First-principles data

With HSE06 (relaxed in HSE06), we obtain for oxygen interstitial (O_i) in amorphous Ga-Zn oxide with Ga:Zn = 1:1 (at a site where it rests at charge 0 as a peroxide ion, with O bonded to Ga at 1.93 Å, Zn at 2.02 Å, and O bonded to Zn at 1.96 Å, Zn at 1.96 Å) (remark: a learned potential made the glass; not checked against measurements, and a related check on crystals missed; one site in one model; may include the glass's own relaxation) a (0/−) level's depth below the conduction band minimum of 1.25 eV, a (−/2−) level's depth below the conduction band minimum of 1.61 eV, a (0/2−) level relative to the valence band maximum of 1.74 eV, a (0/−) level relative to the valence band maximum of 1.92 eV and a (−/2−) level relative to the valence band maximum of 1.56 eV.
Calculations on hydrogen interstitial (H_i) in amorphous In-Hf oxide with In:Hf = 5:1 (mean over samples) with r2SCAN (remark: a learned potential made the glass; not checked against measurements; the RPA puts such levels lower in energy) yield a depth of the (+1/-1) level below the conduction band edge with each charge state at its most stable site and only the hydride counted at -1 of -1.09 eV.